Computed values

We ran GGA-PBE on monoclinic Al1 N6 Sc3 Y2 (Cm) (remark: doubtful: it includes the strain energy of another functional's geometry) and found that its E_f is -1.63 eV per atom.